Simulation summary

r2SCAN+rVV10 run on Ba-doped anatase TiO2 with 1 Ba substituting for Ti and 1 oxygen vacancy per 8 formula units, lowest arrangement found, stress-free, space group Cm (remark: not checked against measurements; the anatase cell is probably only metastable; the anatase cell is partly reconstructed; functionals give different space groups) finished: effective coordination number of Ba = 6.9, greatest distance of any Ba atom from its ideal site = 1.22 Å, greatest distance of any O atom from its ideal site = 1.00 Å
r²SCAN run on amorphous-phase InGaZnO4, Zn atom (bonded to 3 O and 1 H; to 4 O without the defect; 1.77 Å from the defect) at interstitial H (charge -1; as H on metal; nearest metals Ga at 1.6 Å, Zn at 1.8 Å, Zn at 2.9 Å, Zn at 3.2 Å and Zn at 3.3 Å) (remark: not checked against measurements; a learned potential made the glass; the structure isn't a minimum in HSE06; usually not the lowest form at this charge; without the cell's charged background, about 0.2 eV higher per unit of positive charge; with the core hole its sign may differ) finished: Zn 1s XPS binding energy shift (initial-state approximation) referenced to the mean of all Zn sites in the defect-free film = 0.56 eV, initial-state Zn 1s core-level binding energy shift relative to the same atom in the defect-free structure = 0.22 eV
RPBE//rev-vdW-DF2 run on reaction 16/3 Al3Sc(s) + [Sc(N(CH3)2)3]2(g) → 4 Al4C3(s) + 4/3 ScH2(s) + 6 ScN(s) + 50/3 H2(g) (remark: this method missed its lab check, putting depositions too far uphill) finished: reaction energy without zero-point or thermal corrections = -5.97 eV, reaction free energy at 200 °C with each gas at 1 bar = -17.51 eV, reaction free energy at 300 °C with each gas at 1 bar = -19.07 eV, reaction free energy at 400 °C with each gas at 1 bar = -20.67 eV
PBEsol with a finer k-mesh on r2SCAN+rVV10 geometries run on wurtzite Al0.67Sc0.33N(0001) capacitor with short-circuited Pt(111) electrodes, 8 cation planes thick, ordered alloy with zigzag chains of the rarer cation, fcc Pt strained to fit the film, abrupt single-domain model, with 1/3 N added for each outermost cation at its top interface, polarized toward the top interface (remark: the same calculation in HSE06 missed its lab check) finished: conduction-band offset from the electrode Fermi level (P away from the interface) = 1.49 eV, electron Schottky barrier height with polarization pointing toward the interface = 1.85 eV, E_F − E_V at the interface that the polarisation points away from = 1.32 eV, p-type SBH (polarization into the interface) = 0.97 eV
DD-PBE0 on HSE06 geometries run on β-trisilicon tetranitride, phosphorus–carbon complex (P_Si–C_N), charge +1, spin 1/2, on the N site with 3 Si at a mean 1.73 Å, about Cs symmetry finished: total spin population on the C atoms = 0.71 electrons, total spin population on the N atoms = 0.24 electrons, total spin population on the P atoms = 0.03 electrons, total spin population on the Si atoms = 0.03 electrons
HSE06 on r2SCAN geometries run on amorphous In-Zn oxide (In:Zn = 1:1), O atom (bonded to 1 In and 2 Zn; 3.86 Å from the defect) at interstitial H (charge -1; as H on metal; nearest metals Zn at 1.7 Å, Zn at 1.8 Å, In at 2.2 Å, Zn at 3.3 Å and Zn at 3.3 Å) (remark: such values missed their lab check; a learned potential made the glass; usually not the lowest form at this charge; includes a lasting rearrangement of the glass) finished: ¹⁷O quadrupole coupling constant (C_Q) = 4.25 MHz
r2SCAN-D4//ωB97X-D3(BJ) run on dissociative electron capture by gaseous GaF2Br to give GaFBr⁻ and atomic fluorine (remark: not checked against measurements) finished: thermodynamic threshold (T = 0 K) = 2.13 eV
r²SCAN run on wurtzite zinc monoxide, nitrogen interstitial defect, charge +3, atom: O with 1 N at 1.28 Å and 1 Zn at 2.16 Å, 1.3 Å from the defect (remark: metastable, as the same atoms form a lower defect) finished: ground-state Bader charge of O = -0.70 e
r2SCAN+rVV10 run on bare ruthenium(0001), reaction [C2H3O2]* + Ti(NMe2)4 → NMe2* + [C2H3O2]Ti(NMe2)3* (Ti(NMe2)4 = tetrakis(dimethylamido)titanium) at a full inhibitor layer of acetic acid (bound by AcOH → C2H3O2* + ½ H2; 7.6 per nm²), less one molecule per cell,, 1.57 nm² cell (remark: not checked against measurements) finished: transition-state energy referenced to the reactants at infinite separation = 1.44 eV, transition-state energy relative to the adsorbed state = 2.03 eV
HSE06-D3(BJ)//r2SCAN+rVV10 run on amorphous Al2O3 with 7.2 F/nm², ligand transfer F* + SiHCl(CH3)2 → H* + SiFCl(CH3)2, which hands H to a top Al atom (originally bonded to 2 O and 2 F), 1.11 nm² cell (remark: not checked against measurements; one patch of a glass that a learned potential made; the surface is metastable, as it has a lower form) finished: reactant adsorption energy before reaction (negative means binding) = -0.96 eV, energy of reaction between the separated reactants and the separated products = 0.35 eV, ΔE from separated reactants to adsorbed products, prior to desorption = -0.33 eV, desorption energy of the volatile product = 0.68 eV
LAK on r2SCAN geometries run on amorphous indium-gallium oxide (1:2 In:Ga), O vacancy (charge +1; the missing O was bonded to 2 In and 1 Ga; nearest metals Ga at 1.9 Å, In at 2.1 Å, In at 2.7 Å, Ga at 3.5 Å and Ga at 3.5 Å) (remark: not checked against measurements; a learned potential made the glass; this form is never the stable one in HSE06) finished: root-mean-square width of the entire electron spin resonance spectrum arising from indium, gallium and hydrogen hyperfine interactions = 149.1 mT, second-moment width √M_2 of the full In, Ga and H ESR hyperfine envelope omitting the nucleus with the largest share of M_2 = 50.8 mT, PR_spin (fraction of cell, ≈180 atoms) = 0.046
a collision-limit estimate on ωB97M(2)//PBE0-D3(BJ) run on the gas-phase reaction ReCl(CO)5 → Re(CO)5 + Cl (remark: not checked against measurements) finished: log10(k∞,max/s⁻¹) at 200 °C = -23.7, log10(k∞,max/s⁻¹) at 300 °C = -16.6, log10(k∞,max/s⁻¹) at 400 °C = -11.6
TASK on r2SCAN geometries run on bulk SiGe (F-43m) in which 1.56% of the germanium sites are occupied by indium (impurity density 3.7×10²⁰ cm⁻³), ordered alloy, periodic array of neutral dopants, at the undoped r2SCAN lattice, no spin-orbit coupling (remark: not checked against measurements) finished: band velocity at E_F normalised to the undoped value after correction for band folding by the dopant array = 0.94, spectral weight of the unfolded band at the Fermi surface = 84 %, proportion of the band's wavefunction weight on In sites at E = E_F = 5.4 %, wavefunction weight of the undoped band on the replaced atom at k_F = 1.0 %
PBE0-D3(BJ)//ωB97X-D3(BJ) run on the gas-phase dissociative ionization e⁻ + SeMe(CF3) → SeMe⁺ + CF3 + 2 e⁻ (remark: not checked against measurements) finished: thermodynamic threshold (T = 0 K) = 11.46 eV
HSE06 run on diamond cubic elemental silicon, carbon–carbon complex (C_i–C_Si), in its lowest form at each charge finished: formation energy relative to the unstrained crystal at -1.5% hydrostatic volume strain, charge -1, Fermi energy at the valence band edge = -84 meV, formation energy relative to the unstrained crystal at +1.5% hydrostatic volume strain, charge -1, Fermi energy at the valence band edge = 80 meV, formation energy at -1% strain under [110] uniaxial stress relative to the unstrained crystal, charge state -1, energetically most favourable orientation, Fermi level at the valence band maximum = -206 meV, formation energy at +1% strain under [110] uniaxial stress relative to the unstrained crystal, charge state -1, energetically most favourable orientation, Fermi level at the valence band maximum = -75 meV
LC-ωPBE run on trivalent Si center back-bonded to two Si atoms and one O atom near the interface of Si(001)/SiO2/Hf0.5Zr0.5O2, 0.6 Å into the Si from interface 1, the upper (001) face of Si against SiO2, total charge 0, reaction: Si• + H2 → Si-H + H (remark: one path at one site in one model; the released atom ends up bonded, not free; the same calculation in HSE06 missed its lab check) finished: ΔE_IS vs. DB⁰ + H2(g) = 0.15 eV, E_TS − E(DB⁰) − E(H2, gas) = 1.25 eV, ΔE_FS vs. DB⁰ + H2(g) = 0.35 eV, reaction energy for infinitely separated reactants and products = 0.89 eV
PBE0-D3(BJ)//ωB97X-D3(BJ) run on gas-phase HI activation by Ni(PF3)3 through oxidative addition to yield NiHI(PF3)3 (remark: the same calculation in ωB97M-V missed its lab check on transition metals' reaction enthalpies; the path may end in a higher isomer of the product) finished: enthalpy change of the reaction at 298 K = -79.2 kJ/mol
RPBE on rescaled r2SCAN geometries run on RuAl (Pm-3m), free-standing 2.95 nm thick (110) film, 14 atomic layers (remark: not checked against measurements) finished: energy per atom relative to the bulk crystal at 0 K = 0.119 eV/atom, excess energy normalized by the nominal surface area at 0 K = 2.07 J m-2
HSE06 + Boltzmann transport with a constant mean free path run on ZrSi2 (zirconium disilicide) (Cmcm), r2SCAN structure, axes c < a < b (remark: the same calculation in r2SCAN missed its lab check; so anisotropic that a polycrystal's value can lie far from the mean) finished: apparent carrier concentration from the magnitude of the mean Hall coefficient at 295 K = 0.425 ×10²² cm⁻³, Hall mobility per nm of mean free path at 295 K = 6.07 cm² V⁻¹ s⁻¹
PBEsol on HSE06 geometries run on 4H-SiC (P63mc), interstitial W, 4H polytype, charge +1, spin 1/2, about C3v symmetry, nucleus: C with 4 Si at 1.88 to 2.00 Å and 1 W at 2.31 Å, 2.31 Å from the atom with the most spin, mean of 3 alike finished: carbon-13 contact hyperfine coupling = -3.50 MHz, anisotropic ¹³C HFC A_aniso (A∥ = A_iso + 2A_aniso) = 0.37 MHz, Voronoi atomic spin population ρ = 0.011 electrons
TASK on r2SCAN+rVV10 geometries run on wurtzite Al0.67Sc0.33N(0001) capacitor with short-circuited Al(001) electrodes, 8 cation planes thick, ordered alloy with zigzag chains of the rarer cation, fcc Al strained to fit the film, abrupt single-domain model (remark: not checked against measurements; an electrode reconstructed) finished: E_⊥ in the film (normal to the film plane, negative if opposing P) = 4.6 MV/cm
LAK + Boltzmann transport with a constant mean free path run on intermetallic Li2AgIn (F-43m), r2SCAN structure (remark: the same calculation in r2SCAN missed its lab check) finished: apparent carrier concentration from the magnitude of the mean Hall coefficient at 295 K = 9.15 ×10²² cm⁻³, Hall mobility per nm of mean free path at 295 K = 0.704 cm² V⁻¹ s⁻¹
RPBE ΔSCF on r2SCAN+rVV10 geometries run on O-covered Mo(110) (0.50 ML, threefold sites, 2×1), Si atom (in H6NSi3; bonded to 2 H and N, and to Mo of the surface) of reacted trisilylamine (split into H6NSi3 (on Mo and O) and 3 × H (on Mo)), coverage 0.89 per nm² (remark: not checked against measurements; other products may be lower) finished: vacuum-referenced Si 2p3/2 BE shift (adsorbate-free substrate's work function added) from the gas-phase SiH3(NSi2H6) value for Si with bonds to 3 H and N = -2.23 eV
r2SCAN-D4//ωB97X-D3(BJ) run on gas-phase ion-pair formation e⁻ + HfCp(NMe2) → HfCp⁺ + NMe2⁻ + e⁻ (remark: not checked against measurements; a ground state's spin is unsure) finished: thermodynamic threshold (T = 0 K) = 9.26 eV